Simulation summary

DFT-r2SCAN predicts that B2 MgPd has a formation energy of -0.7 eV per atom.
DFT-PBEsol gives Sc2InGaO6 (P-3m1) a formation energy of -2.6 eV per atom.
DFT-r2SCAN predicts that NbVC2 (R-3m) has a formation energy of -0.6 eV per atom.
SevenNet-0 (machine-learned potential) predicts that LaYAl2O6 (R32) has a formation energy of -3.3 eV per atom.
DFT-PBE predicts that Ho3Co2Si3 (Cmcm) has a formation energy of -0.8 eV per atom.
r2SCAN+rVV10 gives SnO (tin monoxide) (F-43m) (remark: doubtful: it includes the strain energy of another functional's geometry) a formation energy of -0.8 eV per atom. As measured, SnO (P4/nmm) has a formation enthalpy of -280.7 kJ/mol (298 K).
rev-vdW-DF2 gives Cd2Si2As3I3 (Cm) a formation energy of -0.2 eV per atom.
MACE-MPA-0 (machine-learned potential) gives AgGaSeS (I212121) a formation energy of -0.5 eV per atom.
DFT-PBEsol gives PdPtS2 (P-3m1) a formation energy of -0.2 eV per atom.
rev-vdW-DF2 predicts that WMoS3Se (P3m1) has a formation energy of -0.9 eV per atom.
DFT (LDA) predicts that GeHfO4 (P63mc) (remark: doubtful: it includes the strain energy of another functional's geometry) has a formation energy of -2.7 eV per atom.
vdW-DF2 gives VNiSi (F-43m) (remark: doubtful: it includes the strain energy of another functional's geometry) a formation energy of -0.2 eV per atom.
DFT-PBEsol gives Sc3GaN4 (C2/m) a formation energy of -1.5 eV per atom.
PET-OMAD-S (machine-learned potential) gives a free-standing 2D crystal of HfSe2 (hafnium diselenide) a formation energy of -1.3 eV per atom.
r2SCAN+D4 predicts that Ga8Se7S (Pm) (remark: doubtful: it includes the strain energy of another functional's geometry) has a formation energy of -0.7 eV per atom.
PBE+D3(BJ) gives HfZrVTe6 (P3m1) a formation energy of -0.6 eV per atom.